crystal  space group  system  method  result
Au7Zn  P2/m  uniaxial [010] strain of -1.5%  GGA-PBEsol  first-shell Zn bond distance (max.) 2.876 Å; average strain perpendicular to the loading direction 0.632 %
ordered Mg0.25Zn0.75O  Amm2  uniaxial [100] strain of +2%  GGA-PBEsol  first-shell Zn bond distance (max.) 2.025 Å; average strain perpendicular to the loading direction -0.945 %
ordered Mg0.5Zn0.5O  C2/m  uniaxial [001] strain of +2%  GGA-PBEsol  first-shell Zn bond distance (max.) 2.164 Å; average strain perpendicular to the loading direction -0.504 %
Zn3STe2  C222  ε_biax = +1.2% in the (001) plane  GGA-PBEsol  first-shell Zn bond distance (max.) 2.626 Å; lattice strain Δd/d_0 of the (001) planes -1.395 %